Calculated properties

Fm-3m PbS(100) on F-43m VFeSb(100) was studied in r2SCAN+rVV10 with HSE06 band edges, where its Ev(PbS) - Ev(VFeSb) equals 0.170 eV and its Ec(PbS) - Ec(VFeSb) equals -0.832 eV. Within r2SCAN+rVV10, the R-3m PdCoO2(0001)/I4/mmm Mn2Au(110) interface is found to have an interfacial work of separation of 4.88 J/m^2, a d_min (film–substrate) of 2.60 Å and an interfacial contact potential of -0.0479 eV. HfSSe/PtSeS bilayer was studied in HSE06 with r2SCAN's spin-orbit shift, where its theoretical Eg(PtSeS) equals 2.11 eV and its theoretical Eg(HfSSe) equals 1.41 eV. Within HSE06+SOC, InP/In0.875Ga0.125As, strained to InP (001) is found to have an Ec(In0.875Ga0.125As) - Ec(InP) of -0.461 eV, an Ev(InP) - Ev(In0.875Ga0.125As) of -0.553 eV, a theoretical Eg(InP) of 1.38 eV and a theoretical Eg(In0.875Ga0.125As) of 0.369 eV. Pt(111)/TeO2(100) (paratellurite structure) was studied in r2SCAN+rVV10, where its equilibrium interfacial distance d0 equals 1.95 Å. Within r2SCAN+rVV10 with HSE06 band edges, I4/mmm BaO2(001) on I-42m NiSi3P4(100) is found to have an Ev(BaO2) - Ev(NiSi3P4) of -0.230 eV and an Ec(BaO2) - Ec(NiSi3P4) of 2.71 eV. NiSb on top of InP(100) was studied in r2SCAN meta-GGA, where its interfacial energy equals 0.865 J/m^2. Within r2SCAN+rVV10 with HSE06 band edges, P3221 SiO2(01-11) with a P42/mnm FeF2(110) overlayer is found to have an Ev(FeF2) - Ev(SiO2) of 3.56 eV and an Ec(FeF2) - Ec(SiO2) of -0.592 eV. GaSb/Cd0.3125Mg0.6875Se, strained to GaSb (110) was studied in HSE06+SOC (remark: this method failed a lab check: barrier for electrons), where its Ec(Cd0.3125Mg0.6875Se) - Ec(GaSb) equals -0.160 eV. Y4CoSe3 (P2/c, #13) was studied in r2SCAN meta-GGA, where its bulk modulus equals 69 GPa. Within r2SCAN+rVV10, the I-42d CdSnP2(110)/F-43m CdTe(110) interface is found to have an interfacial work of separation of 0.506 J/m^2, a d_min (film–substrate) of 2.46 Å and a dipole-induced potential shift at the interface of 0.581 eV. Within r2SCAN+rVV10 with HSE06 band edges, Mg(OH)2 on SnSe2 (remark: unreliable, as it has next to no gap; this method failed a lab check: barrier for holes) is found to have an Ev(SnSe2) - Ev(Mg(OH)2) of -0.459 eV. the Imma BaAg2(112)/Fm-3m TiN(100) interface was studied in r2SCAN+rVV10, where its interfacial work of separation equals 0.934 J/m^2, its d_min (film–substrate) equals 2.36 Å and its interfacial contact potential equals -0.00574 eV. Within r2SCAN+rVV10, the P4/mmm MnIr(110)/P-3m1 PtSe2(0001) interface is found to have an interfacial work of separation of 1.90 J/m^2, a d_min (film–substrate) of 2.36 Å and an interfacial contact potential of -0.125 eV. Fm-3m ZrB12(110) on Fm-3m ZrO2(110) was studied in r2SCAN+rVV10 (remark: this method failed a lab check: work of separation), where its interfacial work of separation equals 2.88 J/m^2. Within r2SCAN+rVV10, the Pa-3 SrN2O6(100)/Amm2 BaTiO3(100) interface is found to have an interfacial work of separation of 0.655 J/m^2, a d_min (film–substrate) of 2.09 Å and a dipole-induced potential shift at the interface of 0.776 eV.